{"formula": "reduced-density amorphous InGaZnO4 (ρ = 4.75 g cm⁻³)", "case": "O atom (bonded to 2 In and 1 Ga; 3.14 Å from the defect) at an O vacancy holding one H (charge +1; as H on metal; the missing O was bonded to 1 In, 1 Ga and 1 Zn; nearest metals Zn at 1.8 Å, Ga at 2.2 Å, In at 2.2 Å, Ga at 3.2 Å and Zn at 3.7 Å)", "xc": "HSE06 on r2SCAN geometries", "remark": "such values missed their lab check; a learned potential made the glass; the sign means little, as η is near 1", "C_Q (e²qQ/h) of ¹⁷O [MHz]": -5.17}
{"formula": "single Cu adatom on Mo(110) with both in-plane lattice constants reduced by 3%", "xc": "DFT (PBEsol)", "remark": "the same calculation in r2SCAN+rVV10 missed its lab check on metal adatoms", "E_ads (vs. isolated atom, negative = bound) [eV]": -3.731}